Computed values

a polar o-phase (Pca21) Hf₀.₅Zr₀.₅O₂ (010) film with 8 layers of metal ions and vacuum on both sides (polar axis c, Hf and Zr in alternate planes, in-plane lattice relaxed, with areas as cut, bare) was studied in HSE06 on r2SCAN+rVV10 geometries (remark: not checked against measurements), where its surface energy γ (mean of both faces) equals 1.81 J/m^2, its ΔE_tot w.r.t. the bulk P21/c phase equals 442.3 meV per cation, its energy of the parent bulk crystal relative to the bulk monoclinic (P21/c) phase equals 66.5 meV per cation and its absolute vacuum-level difference between the two surfaces equals 0.00 eV.
Within r2SCAN+rVV10, a freestanding (110) film of cubic-phase CeO₂ (fluorite, space group Fm-3m) with a thickness of 3 cation layers (clean surface) (remark: not checked against measurements) is found to have a surface energy γ (mean of both faces) of 1.50 J/m^2, an energy relative to the bulk cubic (fluorite, Fm-3m) phase of 1296.2 meV per cation and an absolute vacuum-level difference between the two surfaces of 0.00 eV.
a free-standing (111) film of 10 cation layers cut from polar orthorhombic (Pca21) ZrO2 (polar axis c, with 4 H2O taken up on each face and 1 × (H⁺ taken off on the positive face and H⁺ added on the negative face) per 46 Å² cell) was studied in r2SCAN+rVV10 (remark: not checked against measurements), where its surface energy γ (mean of both faces, relative to the crystal and free H2O at 0 K) equals -0.32 J/m^2, its energy with respect to the bulk monoclinic (P21/c) phase and isolated H₂O at 0 K equals -10.8 meV per cation, its energy of the parent bulk crystal relative to the bulk monoclinic (P21/c) phase equals 34.8 meV per cation and its energy change per cell on H₂O uptake, relative to the bare film (negative if favourable) equals -11.780 eV.
Within r2SCAN+rVV10, a free-standing (001) film of 8 cation layers cut from tetragonal (P42/nmc) HfO2 (indexed on a 3.6 × 3.6 × 5.2 Å cell, with 2 H2O taken up on each face per 25 Å² cell) (remark: this method missed its lab check; it may have no barrier to the lower form; only metastable) is found to have a surface energy γ (mean of both faces, relative to the crystal and free H2O at 0 K) of 0.20 J/m^2 and an adsorption energy per H₂O relative to the bare film (negative if favorable) of -1.255 eV.
Within r2SCAN+rVV10, a freestanding anatase (I41/amd) TiO₂ (001) slab with 8 cation layers (clean surface) (remark: not checked against measurements) is found to have a surface energy γ (mean of both faces) of 1.36 J/m^2 and an absolute vacuum-level difference between the two surfaces of 0.00 eV.
Within PBEsol on r2SCAN+rVV10 geometries, an unsupported 14-cation-layer slab model of the (01-12) surface of α-Al₂O₃ (corundum, R-3c) (indexed with a = 4.8 Å, b = 4.8 Å, c = 13.0 Å, no adsorbates) (remark: not checked against measurements) is found to have a surface energy γ (mean of both faces) of 1.83 J/m^2, an energy relative to the bulk α (corundum, R-3c) phase of 198.7 meV per cation and an absolute vacuum-level difference between the two surfaces of 0.00 eV.
In experiments on W (Im-3m), the mean surface energy is 2.8 J/m² (solid-vapor surface). Within LDA on rescaled PBEsol geometries, the (750) surface of W (space group Im-3m) (unreconstructed, vicinal to (110)) (remark: not checked against measurements) is found to have a surface energy γ of 3.94 J/m^2.
Within rev-vdW-DF2, the tetragonal Mo₅Si₃(101) surface (space group I4/mcm) (outer planes as cut: Mo/Si/Mo/MoSi at depths of 0.0/0.4/0.6/0.8 Å, axes: 9.7 × 9.7 × 4.9 Å) (remark: not checked against measurements) is found to have a surface energy γ of 2.54 J/m^2.
Within PBEsol on r2SCAN+rVV10 geometries, free-standing rs-MgO(100) (bulk space group Fm-3m, thickness of 12 cation layers) (clean surface) (remark: not checked against measurements) is found to have a surface energy γ (mean of both faces) of 1.00 J/m^2, an energy relative to the bulk rock salt (Fm-3m) phase of 91.2 meV per cation and an absolute vacuum-level difference between the two surfaces of 0.00 eV.